HSE06 on r2SCAN+rVV10 geometries predicts that a free-standing (001) film of 6 cation layers cut from monoclinic (P21/c) HfO2 (with 1 HF taken up on each face per 26 Å² cell) (remark: not checked against measurements; sensitive to the arrangement of H; the k-mesh can miss a band edge) has a mean ionization potential (IP) of the top and bottom surfaces of 8.69 eV, an electron affinity referenced to the mean vacuum level of the two surfaces of 2.86 eV and a theoretical band gap (counting any surface states) of 5.83 eV.